Simulation summary

Q: What does rev-vdW-DF2 give for F adatom on Al/Co-terminated CoAl(110) (remark: this method missed its lab check on binding energies)?
A: The harmonic-oscillator adsorption free energy at 10 Pa, 200 °C is -3.75 eV, the harmonic-oscillator adsorption free energy at 10 Pa, 300 °C is -3.55 eV and the harmonic-oscillator adsorption free energy at 10 Pa, 400 °C is -3.34 eV.

Q: What does optB88-vdW//rev-vdW-DF2 give for CH3CH(CH3)NCCH2 adsorbed on the Ni/Si termination of NiSi(111) (remark: the same calculation in rev-vdW-DF2 missed its lab check on binding energies)?
A: The harmonic-oscillator adsorption free energy at 10 Pa, 200 °C is -1.14 eV, the harmonic-oscillator adsorption free energy at 10 Pa, 300 °C is -0.82 eV and the harmonic-oscillator adsorption free energy at 10 Pa, 400 °C is -0.51 eV.

Q: What does optB88-vdW//rev-vdW-DF2 give for cyclo[C(CH2CH3)CH2CH2CH2CH](ads) on Mo(110) (remark: the same calculation in rev-vdW-DF2 missed its lab check on binding energies)?
A: The harmonic-oscillator adsorption free energy at 10 Pa, 200 °C is -0.29 eV, the harmonic-oscillator adsorption free energy at 10 Pa, 300 °C is 0.00 eV and the harmonic-oscillator adsorption free energy at 10 Pa, 400 °C is 0.29 eV.

Task: estimate the r2SCAN+rVV10//rev-vdW-DF2 result for CH3NC(CH3)NCH2(ads) on Ni(111) (remark: the same calculation in rev-vdW-DF2 missed its lab check on binding energies).
Answer: harmonic-oscillator adsorption free energy at 10 Pa, 200 °C -1.54 eV, harmonic-oscillator adsorption free energy at 10 Pa, 300 °C -1.25 eV and harmonic-oscillator adsorption free energy at 10 Pa, 400 °C -0.96 eV

Task: estimate the r2SCAN+rVV10//rev-vdW-DF2 result for Rh(EtCp)(chd) adsorbed on Rh(111) (chd: 1,3-cyclohexadiene) (remark: the same calculation in rev-vdW-DF2 missed its lab check on binding energies; the slab's lower magnetic state isn't used).
Answer: harmonic-oscillator adsorption free energy at 10 Pa, 200 °C -0.59 eV, harmonic-oscillator adsorption free energy at 10 Pa, 300 °C -0.31 eV and harmonic-oscillator adsorption free energy at 10 Pa, 400 °C -0.04 eV

Q: What does r2SCAN+rVV10//rev-vdW-DF2 give for TiBr3 adsorbate on Al3Ti(110), Al-terminated (remark: the same calculation in rev-vdW-DF2 missed its lab check on binding energies; may include the slab's own magnetism; the program warned about an electronic state)?
A: The harmonic-oscillator adsorption free energy at 10 Pa, 200 °C is -1.39 eV, the harmonic-oscillator adsorption free energy at 10 Pa, 300 °C is -1.11 eV and the harmonic-oscillator adsorption free energy at 10 Pa, 400 °C is -0.83 eV.

Task: estimate the r2SCAN+rVV10//rev-vdW-DF2 result for Zn(C2H5)(hfac)(ads) on Ir(111) (hfac: hexafluoroacetylacetonate) (remark: the same calculation in rev-vdW-DF2 missed its lab check on binding energies; some starts fell apart, so it may be short-lived).
Answer: harmonic-oscillator adsorption free energy at 10 Pa, 200 °C -1.87 eV, harmonic-oscillator adsorption free energy at 10 Pa, 300 °C -1.53 eV and harmonic-oscillator adsorption free energy at 10 Pa, 400 °C -1.19 eV

Q: What does r2SCAN+rVV10//rev-vdW-DF2 give for BH2Cl(ads) on W(110) (remark: the same calculation in rev-vdW-DF2 missed its lab check on binding energies)?
A: The harmonic-oscillator adsorption free energy at 10 Pa, 200 °C is -1.92 eV, the harmonic-oscillator adsorption free energy at 10 Pa, 300 °C is -1.65 eV and the harmonic-oscillator adsorption free energy at 10 Pa, 400 °C is -1.39 eV.